When the (110) surface of YRhPdZn [F-43m, No. 216] (11.4 Å film) is calculated with PBEsol, the surface energy per unit area is 1.25 J/m².

When the (010) surface of Ti2Ta4Nb [P-1] (6.1 Å film) is calculated with r2SCAN, the surface energy per unit area is 2.55 J/m².